DFT results

HoB₂C₂ in P4/mbm, tetragonal by r²SCAN (remark: metallic, and in good metals electrons carry most of the heat) -> electron thermal conductivity k_e at 300 K (WF law) 43 W/(m·K), bulk-to-shear modulus ratio 1.41, speed of longitudinal sound waves 7.29 km/s, transverse speed of sound 4.40 km/s, average sound speed v_avg 4.86 km/s, Θ_D 672 K, glass limit of κ_lat 1.9 W/(m·K)
TaW₂Mo₃ in P4/mmm, tetragonal by r²SCAN (remark: metallic, and in good metals electrons carry most of the heat) -> electron thermal conductivity k_e at 300 K (WF law) 150 W/(m·K), bulk-to-shear modulus ratio 2.16, speed of longitudinal sound waves 5.58 km/s, transverse speed of sound 2.99 km/s, average sound speed v_avg 3.34 km/s, Θ_D 394 K, glass limit of κ_lat 1.0 W/(m·K)
Ta₃C₂ in R-3m, rhombohedral by r²SCAN (remark: metallic, and in good metals electrons carry most of the heat) -> electron thermal conductivity k_e at 300 K (WF law) 52 W/(m·K), bulk-to-shear modulus ratio 1.64, speed of longitudinal sound waves 5.98 km/s, transverse speed of sound 3.47 km/s, average sound speed v_avg 3.85 km/s, Θ_D 491 K, glass limit of κ_lat 1.3 W/(m·K)
Ti₄PN₂S in P-6m2, hexagonal by r²SCAN (remark: metallic, and in good metals electrons carry most of the heat) -> electron thermal conductivity k_e at 300 K (WF law) 30 W/(m·K), bulk-to-shear modulus ratio 1.48, speed of longitudinal sound waves 8.87 km/s, transverse speed of sound 5.29 km/s, average sound speed v_avg 5.85 km/s, Θ_D 758 K, glass limit of κ_lat 2.0 W/(m·K)
PrCo4B in P6/mmm by r²SCAN (remark: metallic, and in good metals electrons carry most of the heat) -> Wiedemann–Franz estimate of the electron thermal conductivity in PBEsol at 300 K 20 W/(m·K), bulk-to-shear modulus ratio 2.18, speed of longitudinal sound waves 5.44 km/s, transverse speed of sound 2.90 km/s, average sound speed v_avg 3.24 km/s, Θ_D 411 K, glass limit of κ_lat 1.1 W/(m·K)
BaAg in Pnma, orthorhombic by r²SCAN (remark: metallic, and in good metals electrons carry most of the heat) -> electron thermal conductivity k_e at 300 K (WF law) 14 W/(m·K), bulk-to-shear modulus ratio 2.08, speed of longitudinal sound waves 2.62 km/s, transverse speed of sound 1.42 km/s, average sound speed v_avg 1.58 km/s, Θ_D 142 K, glass limit of κ_lat 0.28 W/(m·K)
L21 TmCu₂In by r²SCAN (remark: metallic, and in good metals electrons carry most of the heat) -> electron thermal conductivity k_e at 300 K (WF law) 49 W/(m·K), bulk-to-shear modulus ratio 2.13, speed of longitudinal sound waves 4.07 km/s, transverse speed of sound 2.19 km/s, average sound speed v_avg 2.44 km/s, Θ_D 281 K, glass limit of κ_lat 0.70 W/(m·K)
ThCoGa in P-62m, hexagonal by r²SCAN (remark: metallic, and in good metals electrons carry most of the heat) -> electron thermal conductivity k_e at 300 K (WF law) 13 W/(m·K), bulk-to-shear modulus ratio 2.57, speed of longitudinal sound waves 4.08 km/s, transverse speed of sound 2.07 km/s, average sound speed v_avg 2.32 km/s, Θ_D 261 K, glass limit of κ_lat 0.65 W/(m·K)
ScHfN in P3m1 by r²SCAN (remark: metallic, and in good metals electrons carry most of the heat) -> electron thermal conductivity k_e at 300 K (WF law) 14 W/(m·K), bulk-to-shear modulus ratio 1.91, speed of longitudinal sound waves 5.31 km/s, transverse speed of sound 2.95 km/s, average sound speed v_avg 3.29 km/s, Θ_D 391 K, glass limit of κ_lat 0.99 W/(m·K)
Mg3PdZn2 in P4/mmm by r²SCAN (remark: metallic, and in good metals electrons carry most of the heat) -> Wiedemann–Franz estimate of the electron thermal conductivity in PBEsol at 300 K 92 W/(m·K), bulk-to-shear modulus ratio 2.01, speed of longitudinal sound waves 4.76 km/s, transverse speed of sound 2.60 km/s, average sound speed v_avg 2.90 km/s, Θ_D 338 K, glass limit of κ_lat 0.85 W/(m·K)
Mg₂Tl in P-62m, hexagonal by r²SCAN (remark: metallic, and in good metals electrons carry most of the heat) -> electron thermal conductivity k_e at 300 K (WF law) 33 W/(m·K), bulk-to-shear modulus ratio 2.91, speed of longitudinal sound waves 3.24 km/s, transverse speed of sound 1.57 km/s, average sound speed v_avg 1.77 km/s, Θ_D 185 K, glass limit of κ_lat 0.44 W/(m·K)
PdPtCuSn in I-4m2, tetragonal by r²SCAN (remark: metallic, and in good metals electrons carry most of the heat) -> electron thermal conductivity k_e at 300 K (WF law) 92 W/(m·K), bulk-to-shear modulus ratio 3.83, speed of longitudinal sound waves 4.28 km/s, transverse speed of sound 1.88 km/s, average sound speed v_avg 2.13 km/s, Θ_D 254 K, glass limit of κ_lat 0.72 W/(m·K)
ErNi₄Cd in F-43m, cubic by r²SCAN (remark: metallic, and in good metals electrons carry most of the heat) -> electron thermal conductivity k_e at 300 K (WF law) 61 W/(m·K), bulk-to-shear modulus ratio 2.12, speed of longitudinal sound waves 4.88 km/s, transverse speed of sound 2.63 km/s, average sound speed v_avg 2.93 km/s, Θ_D 364 K, glass limit of κ_lat 0.98 W/(m·K)
NdMgPt in P-62m, hexagonal by r²SCAN (remark: metallic, and in good metals electrons carry most of the heat) -> electron thermal conductivity k_e at 300 K (WF law) 12 W/(m·K), bulk-to-shear modulus ratio 3.42, speed of longitudinal sound waves 3.59 km/s, transverse speed of sound 1.65 km/s, average sound speed v_avg 1.86 km/s, Θ_D 196 K, glass limit of κ_lat 0.48 W/(m·K)
PrRhIn in P-62m, hexagonal by r²SCAN (remark: metallic, and in good metals electrons carry most of the heat) -> electron thermal conductivity k_e at 300 K (WF law) 10 W/(m·K), bulk-to-shear modulus ratio 3.02, speed of longitudinal sound waves 3.98 km/s, transverse speed of sound 1.91 km/s, average sound speed v_avg 2.14 km/s, Θ_D 225 K, glass limit of κ_lat 0.54 W/(m·K)
TaNb₂B₄ in Immm, orthorhombic by r²SCAN (remark: metallic, and in good metals electrons carry most of the heat) -> electron thermal conductivity k_e at 300 K (WF law) 74 W/(m·K), bulk-to-shear modulus ratio 1.34, speed of longitudinal sound waves 7.88 km/s, transverse speed of sound 4.82 km/s, average sound speed v_avg 5.32 km/s, Θ_D 726 K, glass limit of κ_lat 2.0 W/(m·K)